HSE06 ΔSCF on r2SCAN+rVV10 geometries predicts that a W atom (in C8H19N2OW; bonded to 2 N and O, and to 2 O of the surface) of the adsorbed product of the step O-W(NtBu)2(NMe2)* + H2O → O-W(NtBu)2(OH)* + HNMe2 (earlier: W(NtBu)2(NMe2)2 binds at O-H and loses NMe2 as HNMe2) on hydroxylated m-HfO2(-111) slab with 2.3 singly coordinated and 2.3 bridge-bonded OH groups per nm² of surface (adsorption density 0.76 nm⁻²) (remark: not checked against measurements; the product may have lower forms; less sure for a transition metal in a compound) has a core-level W 4f7/2 binding-energy shift (relative to W bonded to 4 N in gaseous W(NtBu)2(NMe2)2) of 1.07 eV.
RPBE ΔSCF on r2SCAN+rVV10 geometries gives a W atom (in Cl4W; bonded to 4 Cl, and to 3 Cu of the surface) of the adsorbed product of the step WCl5 → WCl4* + Cl* on Cu(100) (clean surface) (adsorption density 0.99 nm⁻²) (remark: not checked against measurements; may be in another magnetic state; the product may have lower forms; less sure for a transition metal in a compound) an E_B(W 4f7/2) + Φ(adsorbate-free surface) − E_B(W 4f7/2 of W bonded to 6 F in gas-phase WF6) of -9.24 eV.
PBEsol ΔSCF on r2SCAN+rVV10 geometries predicts that a W atom (in Cl4W; bonded to 4 Cl, and to 4 W of the surface) of reacted WCl6 (split into Cl4W (on W) and 2 × Cl (on W)) on bare W(110) (coverage 0.88 per nm²) (remark: not checked against measurements; other products may be lower; less sure for a transition metal in a compound) has an E_B(W 4f7/2) + Φ(adsorbate-free surface) − E_B(W 4f7/2 of W bonded to 6 Cl in gas-phase WCl6) of -6.05 eV.